DFT results

Crystal; Theory; Remark; Result
HfRh on amorphous Al2O3; r²SCAN; a learned potential made the glass; "Φm of the separated electrode 3.63 eV; unrelaxed work of separation 2.98 J/m^2"
Au3Hf/a-HfO2 stack; r²SCAN; a learned potential made the glass; "Φm of the separated electrode 4.04 eV; unrelaxed work of separation 2.44 J/m^2"
HfPt/a-HfO2 stack; r²SCAN; a learned potential made the glass; "Φm of the separated electrode 3.68 eV; unrelaxed work of separation 3.35 J/m^2"
CoPt/a-ZrO2 stack; r²SCAN; a learned potential made the glass; "Φm of the separated electrode 4.82 eV; unrelaxed work of separation 1.58 J/m^2"
Mg3Au/a-HfO2 stack; r²SCAN; a learned potential made the glass; Φm of the separated electrode 3.46 eV
Ir/a-ZrO2 stack; r²SCAN; a learned potential made the glass; "Φm of the separated electrode 5.22 eV; unrelaxed work of separation 1.94 J/m^2"
Sc3Au/a-ZrO2 stack; r²SCAN; a learned potential made the glass; "Φm of the separated electrode 3.19 eV; unrelaxed work of separation 4.26 J/m^2"
Ir3Ti/a-ZrO2 stack; r²SCAN; a learned potential made the glass; "Φm of the separated electrode 4.35 eV; unrelaxed work of separation 2.54 J/m^2"
Ca3Pt/a-HfSiO4 stack; r²SCAN; a learned potential made the glass; Φm of the separated electrode 2.73 eV
La3Pt/a-HfO2 stack; r²SCAN; a learned potential made the glass; Φm of the separated electrode 2.66 eV
Pt3Cu/a-ZrO2 stack; r²SCAN; a learned potential made the glass; "Φm of the separated electrode 5.02 eV; unrelaxed work of separation 1.63 J/m^2"
Mg3Pt/a-ZrO2 stack; r²SCAN; a learned potential made the glass; Φm of the separated electrode 3.36 eV